Calculated properties

When AgPtTe4 (space group P-3m1) is calculated with r²SCAN+rVV10, the volume is 25.1 Å³ per atom.

We ran r²SCAN+rVV10 on LaMnSb2 (space group P4/nmm) and found that its density is 6.89 g/cm³, its energy above competing phases is 16 meV/atom, its cohesive energy is 4.18 eV/atom and its states at Fermi level is 0.24 per eV per atom.

We ran DFT (r2SCAN) on CePoO4 (space group P4/mmm) and found that its volume is 13.4 Å³ per atom.

We ran DFT (r2SCAN) on TcMn6Ir6 (space group Pmmm) and found that its volume is 13.8 Å³ per atom.

When BeHBO3 (space group Cc) is calculated with DFT (r2SCAN), the net magnetic moment is 0.00 μB per atom.

We ran hybrid DFT (HSE06) on RbXeF5 (space group Cm) and found that its calculated band gap is 5.49 eV.

When EuTiN2 (space group Fd-3m) is calculated with DFT (r2SCAN), the bulk modulus is 194 GPa.

We ran r²SCAN, on the structure from r²SCAN+D4, of the electrons alone on AgAuPS3 (space group C2) and found that its refractive index in r2SCAN is 2.710 and its birefringence in r2SCAN is 0.220.

When MnFe2Co (space group Fm-3m) is calculated with DFT (r2SCAN), the largest atomic moment is 3.31 μB, the magnetisation is 2.61 T, the size of the spin polarisation at Fermi level is 68 % and the lead of parallel spins over the best other order is 104 meV per magnetic atom.

We ran DFT (r2SCAN) on BaHgPb (space group P3m1) and found that its shear modulus is 16 GPa and its Young's modulus is 41 GPa.

When KFeCuAs2 (space group I-4m2) is calculated with DFT (r2SCAN), the energy above competing phases is -9 meV/atom and the states at Fermi level is 0.44 per eV per atom.

We ran DFT (PBE) on ZrFe4Co6Cu (space group P4/mmm) and found that its formation energy is -0.08 eV per atom.